First-principles data

Within ωB97M-V//ωB97X-D3(BJ), anion dissociation (SiF2⁻ → SiF⁻ + F, gas phase) (remark: not checked against measurements) is found to have a dissociation energy at 0 K of 6.12 eV.

Within ωB97M-V//ωB97X-D3(BJ), the gas-phase dissociation Zr(CF3)(OMe)3⁺ (rearranged) → Zr(OMe)3⁺ + CF3 (remark: not checked against measurements) is found to have a dissociation energy at 0 K of 0.59 eV.

the gas-phase dissociation Si(O)H(OH)⁺ → Si(O)H⁺ (rearranged) + OH was studied in ωB97M-V//ωB97X-D3(BJ) (remark: not checked against measurements), where its dissociation energy at 0 K equals 0.97 eV.

the gas-phase dissociation B(vinyl)3⁻ → B(vinyl)2⁻ + C2H3 was studied in ωB97M-V//ωB97X-D3(BJ) (remark: not checked against measurements), where its dissociation energy at 0 K equals 4.69 eV.

Within ωB97M-V//ωB97X-D3(BJ), the gas-phase dissociation BF3(OMe2)⁺ (in loosely held pieces) → BF3 + Me2O⁺ (remark: not checked against measurements) is found to have a dissociation energy at 0 K of 0.15 eV.

the gas-phase dissociation Mo(iPrCp)⁻ → Mo + iPrCp⁻ was studied in ωB97M-V//ωB97X-D3(BJ) (remark: not checked against measurements), where its dissociation energy at 0 K equals 1.54 eV.

Within ωB97M-V//ωB97X-D3(BJ), anion dissociation (MoO2H⁻ → MoO2⁻ + H, gas phase) (remark: not checked against measurements) is found to have a dissociation energy at 0 K of 3.27 eV.

the gas-phase dissociation LaH(NHMe)2⁺ (rearranged) → LaH(NHMe) + NHMe⁺ (rearranged) was studied in ωB97M-V//ωB97X-D3(BJ) (remark: not checked against measurements), where its dissociation energy at 0 K equals 3.77 eV.

the gas-phase dissociation ZnCl(OCH2CF3)⁺ → ZnCl + OCH2CF3⁺ (rearranged) was studied in ωB97M-V//ωB97X-D3(BJ) (remark: not checked against measurements), where its dissociation energy at 0 K equals 1.26 eV.

the fragmentation of gaseous CH2FBr⁺ to CH2F⁺ and a neutral Br atom was studied in ωB97M-V//ωB97X-D3(BJ) (remark: not checked against measurements), where its dissociation energy at 0 K equals 1.14 eV.

the gas-phase dissociation Ir(MeCp)(C2H4)⁺ → Ir(MeCp)⁺ + C2H4 was studied in ωB97M-V//ωB97X-D3(BJ) (remark: not checked against measurements), where its dissociation energy at 0 K equals 2.47 eV.

Br atom loss from the rearranged gas-phase CrO2Br2⁺ ion to give CrO2Br⁺ was studied in ωB97M-V//ωB97X-D3(BJ) (remark: not checked against measurements; unsure, as CCSD(T) disagrees; the double hybrid and the other functionals disagree; a ground state's spin is unsure), where its dissociation energy at 0 K equals 2.06 eV.

the gas-phase dissociation 4-ClC6H4NH2⁺ → C6H6N⁺ (SMILES Nc1cc[c]cc1) + Cl (parent molecule: 4-chloroaniline) was studied in ωB97M-V//ωB97X-D3(BJ) (remark: not checked against measurements), where its dissociation energy at 0 K equals 4.21 eV.

Within ωB97M-V//ωB97X-D3(BJ), the gas-phase dissociation CuMe2⁻ → CuMe⁻ + CH3 (remark: not checked against measurements; the double hybrid and the other functionals disagree) is found to have a dissociation energy at 0 K of 3.17 eV.

Within ωB97M-V//ωB97X-D3(BJ), the gas-phase dissociation tBu-dad⁺ → (CH3)3CNCHCHNC(CH2)(CH3)2⁺ (rearranged) + H (parent molecule: 1,4-di-tert-butyl-1,4-diazabutadiene) (remark: not checked against measurements; the ion is at best metastable) is found to have a dissociation energy at 0 K of 0.47 eV.

Within ωB97M-V//ωB97X-D3(BJ), the gas-phase fragmentation of the rearranged NbI5⁺ cation to I⁺ and neutral NbI4 (remark: not checked against measurements; far from the other functionals; includes a large, rough spin-orbit shift) is found to have a dissociation energy at 0 K of 3.20 eV.